Calculated properties

Crystal; Case; Theory; Remark; Result
CH3CHCH2(ads) → CH2CHCH2(ads) + H(ads) on TiN(100) with mixed N/Ti termination; -; harmonic transition-state theory on rev-vdW-DF2; this method missed its lab check on barriers; "log10 k_f(200 °C) in s⁻¹ 1.4; log10 k_f(300 °C) in s⁻¹ 3.2; log10 k_f(400 °C) in s⁻¹ 4.5; log10 of the reverse rate coefficient in s⁻¹ per surface site at 300 °C, for unit coverages of the reacting species 6.6; log10 of the probability of reaction per surface impingement from the gas at 300 °C -8.9"
reaction Ni(tmeda)Cl2* + Al(N(CH3)2)2* → Ni(tmeda)Cl* + Al(N(CH3)2)2Cl* on Al-terminated NiAl(100); tmeda: tetramethylethylenediamine; harmonic transition-state theory on optB88-vdW//rev-vdW-DF2; "the same calculation in rev-vdW-DF2 missed its lab check on barriers; the barrier may be far too high, as the path may not begin at the reactant's lowest pose"; "200 °C forward rate constant per site at unit coverages, log10(k/s⁻¹) 0.9; 300 °C forward rate constant per site at unit coverages, log10(k/s⁻¹) 3.2; 400 °C forward rate constant per site at unit coverages, log10(k/s⁻¹) 4.8; log10 of the reverse rate coefficient in s⁻¹ per surface site at 300 °C, for unit coverages of the reacting species -1.3"
N2H4* → NH2NH* + H* on Ir(111) with 2.5 nm⁻² of preadsorbed N,N'-dimethylacetamidinate; 1.61 nm² cell, Me-amd: N,N'-dimethylacetamidinate; harmonic transition-state theory on optB88-vdW//rev-vdW-DF2; the same calculation in rev-vdW-DF2 missed its lab check on clean surfaces' barriers; "log10 k_f(200 °C) in s⁻¹ 5.7; log10 k_f(300 °C) in s⁻¹ 6.8; log10 k_f(400 °C) in s⁻¹ 7.7; log10 of the reverse rate coefficient in s⁻¹ per surface site at 300 °C, for unit coverages of the reacting species 5.8"
elementary step (CH3C5H4)* → cyclo[C(CH2)CHCHCHCH]* + H* on the Rh(100) surface; -; harmonic transition-state theory on r2SCAN+rVV10//rev-vdW-DF2; the same calculation in rev-vdW-DF2 missed its lab check on barriers; "log10 k_f(200 °C) in s⁻¹ 10.4; log10 k_f(300 °C) in s⁻¹ 10.7; log10 k_f(400 °C) in s⁻¹ 11.0; log10 of the reverse rate coefficient in s⁻¹ per surface site at 300 °C, for unit coverages of the reacting species 6.5"
H transfer to the surface (Si3H8* → SiH3SiHSiH3* + H*) on the Si-terminated Mo3Si(110) slab with a preadsorbed F layer of 14.8 atoms nm⁻²; 1.35 nm² surface supercell; harmonic transition-state theory on optB88-vdW//rev-vdW-DF2; "the same calculation in rev-vdW-DF2 missed its lab check on clean surfaces' barriers; the surface itself rearranges; the layer rearranges into a lower form than its reference; it may split as it lands; counts from the reactant's rearranged layer; may include a further rebuilding of the surface"; "log10 k_f(200 °C) in s⁻¹ -3.3; log10 k_f(300 °C) in s⁻¹ -0.8; log10 k_f(400 °C) in s⁻¹ 0.9"
Ni–Cl bond scission of NiCl* to Ni* + Cl* over the Al termination of Ni2Al3(10-11); -; harmonic transition-state theory on optB88-vdW//rev-vdW-DF2; the same calculation in rev-vdW-DF2 missed its lab check on barriers; "log10 k_f(200 °C) in s⁻¹ 9.3; log10 k_f(300 °C) in s⁻¹ 9.8; log10 k_f(400 °C) in s⁻¹ 10.3; log10 of the reverse rate coefficient in s⁻¹ per surface site at 300 °C, for unit coverages of the reacting species 10.7"
reaction C2H6* → 2 CH3* on Al-terminated D023-ZrAl3(110); -; harmonic transition-state theory on RPBE//rev-vdW-DF2; -; "log10 k_f(200 °C) in s⁻¹ -17.1; log10 k_f(300 °C) in s⁻¹ -12.1; log10 k_f(400 °C) in s⁻¹ -8.5; log10 of the reverse rate coefficient in s⁻¹ per surface site at 300 °C, for unit coverages of the reacting species -11.5; log10 of the probability of reaction per surface impingement from the gas at 300 °C -26.6"
reaction Si3H8* → SiH3SiH2* + SiH3* on Si-terminated PtSi(011) (axes b < a < c) precovered with 3.8 CH2CHCH2 per nm²; 1.58 nm² surface supercell; harmonic transition-state theory on r2SCAN+rVV10//rev-vdW-DF2; "the same calculation in rev-vdW-DF2 missed its lab check on clean surfaces' barriers; the layer rearranges into a higher form than its reference, and a lower one may exist; a lower path, on which other bonds change too, may exist"; "log10 k_f(200 °C) in s⁻¹ -13.9; log10 k_f(300 °C) in s⁻¹ -9.4; log10 k_f(400 °C) in s⁻¹ -6.3; log10 of the reverse rate coefficient in s⁻¹ per surface site at 300 °C, for unit coverages of the reacting species -15.4; log₁₀ of the reaction probability per gas-surface collision at 300 °C, without blocking by the layer -22.2"